DFT results

compound & space group & system & theory & remark & result \\
\hline
As4 Ge1 Se8 & F$\bar{4}$3m, cubic & - & HSE06 & - & theoretical direct gap E$_{g}$^dir 1.49 eV; bandgap calculated with spin–orbit coupling (SOC) 0.85 eV \\
Ag1 Sc2 Si2(201) slab & P4/mbm, tetragonal & - & r2SCAN & - & surface energy γ 1.28 J/m2 \\
Ba2 O5 Sc2(010) slab & Pbam, orthorhombic & - & r2SCAN & with the NH3 split & energy of adsorption of NH$_{3}$ at a metal or metalloid ion site -0.73 eV \\
Ca2 Ge1 Pt6 & C2/m, monoclinic & - & r2SCAN & - & volume per atom 18.0 Å^3/atom \\
orthorhombic CaHfO$_{3}$(010) slab & Pnma, orthorhombic & - & HSE06, as a correction to r²SCAN+rVV10 & from the mean of two faces 1.5 eV apart; about 1.2 eV more on a face of like energy & HSE06 ionization potential 6.31 eV; HSE06 electron affinity of the most stable surface 0.15 eV \\
L12 Cu$_{3}$Al & Pm$\bar{3}$m, cubic & - & r2SCAN & - & theoretical density 7.48 g/cc; signed distance to the hull of all other phases (positive above) 11 meV/atom; E$_{coh}$ 4.01 eV per atom; density of states at the Fermi energy 0.28 per eV per atom \\
scheelite-type SrMoO$_{4}$ & - & - & DD-RSH-CAM with spin-orbit coupling & - & theoretical energy gap 7.01 eV \\
Ag2 Ge1 Se4 Zn1 & I$\bar{4}$, tetragonal & - & HSE06 & - & theoretical direct gap E$_{g}$^dir 1.26 eV; bandgap calculated with spin–orbit coupling (SOC) 1.20 eV \\
C14 MgCo2 & P63/mmc & - & r2SCAN & - & site magnetic moment (max.) 1.87 μB; magnetisation μ$_{0M}$ 0.94 T; absolute DOS spin polarization at E$_{F}$ 61 %; energy gain of the FM state over the most stable alternative spin configuration 67 meV per magnetic atom \\
B1 Fe2 Ni1(211) slab & I$\bar{4}$, tetragonal & - & r2SCAN & - & surface energy γ 2.61 J/m2 \\
Au32 N1 & Pm$\bar{3}$m, cubic & spin polarization neglected & r2SCAN & - & volume per atom 17.4 Å^3/atom \\
C48 Cr47 Hf1 & P$\bar{6}$2m, hexagonal & - & r2SCAN & - & magnetic moment per atom 0.00 Bohr magnetons per atom \\